With r²SCAN+rVV10 on rev-vdW-DF2 geometries, we obtain for an ordered monolayer of the thiol C6H6S (R-SH → RS* + ½ H2, R = phenyl) on bare (111)-oriented copper surface (packing density 5.21 molecules/nm², 2 per supercell) (remark: not checked against measurements) a work function of the uncoated surface of 4.97 eV.